r2SCAN gives the (112) surface of ScCoGa5 [P4/mmm] (no spin) a surface energy of 1.24 J/m2.
r2SCAN predicts that Hf6Pd7Ga16 [Fm-3m] has a mean energy of a set of vacancies of 0.05 eV.
r2SCAN predicts that the zirconium titanium sulfide ZrTi2S [Cmcm] has a density of 5.56 g/cm³, an energy above competing phases of -44 meV/atom, a cohesive energy of 5.48 eV/atom and a states at Fermi level of 0.62 per eV per atom.
r2SCAN+rVV10 predicts that the (100) surface of Tl3TaSe4 [I-43m] has a surface energy of 0.30 J/m2.
r2SCAN+rVV10 gives interstitial Li in Mg3CdTe4 [P-4m2] a volume that one added Li atom takes up of 14.5 Å³ and a change of the cell's net moment with one Li atom added of 0.00 μB.
r2SCAN+U predicts that the calcium vanadium oxide Ca2VO4 [P21/c] has a density of 3.50 g/cm³ and an energy above competing phases of 48 meV/atom.
r2SCAN+rVV10 gives Bi7IrAs8S24 [P1] a volume of 23.5 Å³/atom.
r2SCAN gives a neutral Fe vacancy (V(Fe)) in iron silicide Fe13Si3 [Pm-3m] a change of the net moment by a vacancy of -0.72 μB.
r2SCAN+U gives the (31-1) surface of potassium manganese fluoride K2Mn3F8 [C2/m] a surface energy of 0.34 J/m2.
r2SCAN+rVV10 gives the silver scandium selenide AgScSe2 [P3m1] a density of 5.50 g/cm³, an energy above competing phases of 38 meV/atom and a cohesive energy of 4.44 eV/atom. Measurements on AgScSe2 (orthorhombic, AgErSe2 type, P212121) find a density of 5.33 g/cm³ (X-ray density).
HSEsol predicts that strontium hexafluorosilicate [R-3] has a volume of 15.8 Å³/atom.
r2SCAN+U+rVV10 predicts that MoCoSeO6 [P21] has an exfoliation energy of 31.6 meV/Å² and an exfoliation energy without the dispersion term of 12.4 meV/Å².